Crystal	Symmetry	Case	Functional	Remark	Result
hcp Ag	P6_3/mmc	-	HSE	-	density of states within about 0.4 eV of the Fermi energy 0.235 states/eV per atom
Ag2P2O7	C2/m	-	N12	-	density of states within about 0.4 eV of the Fermi energy 0.323 states/eV per atom
orthorhombic KHfF5	Immm	-	r²SCAN	doubtful: two programs disagree under PBEsol	mean nearest-neighbour distance 2.074 angstrom; avg. NN distance at the Hf site (6 neighbors) 2.007 angstrom
Hg4MgSe4Te	Imm2	-	r²SCAN	-	volume per atom 30.2 Å^3/atom
tetragonal Hf4RhGa	P4/mmm	-	GGA-PBEsol	-	ΔEf -0.48 eV atom⁻¹
trigonal Sc2InGaO6	P-3m1	-3% uniaxial strain along [0001]	MACE-MPA-0 (machine-learned potential)	without LO-TO splitting	highest Γ-point phonon frequency 609 cm^-1
cubic PtGeTe	P2_13	-	r2SCAN+SOC	-	ΔEf -0.46 eV atom⁻¹
tetragonal SrRhSi3	I4mm	-	HSE	-	density of states within about 0.2 eV of the Fermi energy 0.309 states/eV per atom
tetragonal Ti2Mo2Ru	I4/mmm	-	GGA-PBEsol	-	ΔEf -0.43 eV atom⁻¹
tetragonal HfFeNiSi2	I-4m2	-	HSE	-	elastic constant C33 368.5 GPa; elastic constant C44 126.4 GPa; Poisson's ratio from the Hill-averaged bulk and shear moduli 0.246; longitudinal sound velocity vl (polycrystalline) 6.457 km s⁻¹; S-wave velocity of the polycrystalline material 3.749 km s⁻¹; θD from the mean sound velocity 524.0 K
LiTlCl2	Cmcm	on the lattice of LiTlBr2	HSE	-	calculated lowest direct band-gap energy E_dir 4.727 eV
chalcopyrite CuBSe2	-	+0.5% biaxial strain in the (001) plane	GGA-PBEsol	-	strain energy Es 0.367 meV/atom; mean in-plane stress σ∥ (positive = tensile) 0.706 GPa
trigonal Rh3Ag2Sb	P-3m1	+2.4% biaxial strain in the (0001) plane	HSE	-	density of states within about 0.2 eV of the Fermi energy 0.612 states/eV per atom; strain energy Es 17.52 meV/atom; mean in-plane stress σ∥ (positive = tensile) 7.121 GPa
Ca5Se4Te	I4/m	-3% biaxial strain in the (001) plane	GGA-PBEsol	without LO-TO splitting	highest Γ-point phonon frequency 244 cm^-1
hexagonal NaTlTe2	P-6m2	-	r²SCAN	-	crystal density 5.551 g cm⁻³; mean nearest-neighbour distance 3.102 angstrom; a-axis length 5.026 angstrom; c-axis length 6.600 angstrom; average Te-site bond length (first coordination sphere) 2.861 angstrom
hexagonal La2Ni3Ge	P-6m2	+0.5% biaxial strain in the (0001) plane	HSE	-	calculated Eg 0.00 eV